Calculated properties

low-cristobalite SiO<sub>2</sub> (101) facet terminated by single silanols at 4.9/nm², C atom (in a molecule with no bond to the surface; bonded to 3 H and C) of intact adsorbed butanal, coverage 0.61 per nm² / PBEsol ΔSCF on r2SCAN+rVV10 geometries (remark: not checked against measurements; at best metastable, as a reacted form is lower) / core-level C 1s binding-energy shift (relative to C bonded to 3 H and C in gaseous butanal) -0.40 eV